Calculated properties

Task: estimate the r2SCAN result for SiGe (F-43m) with Pb on 1.56% of the Si sites (3.7×10²⁰ cm⁻³) (ordered alloy, periodic array of neutral dopants, at the undoped r2SCAN lattice, site symmetry -43m) (remark: not checked against measurements).
Answer: average Pb nearest-neighbor distance 2.615 Å, displacement of the Pb atom from its ideal lattice site 0.00 Å and mean nearest-neighbour distance at the substitution site in the pristine host 2.402 Å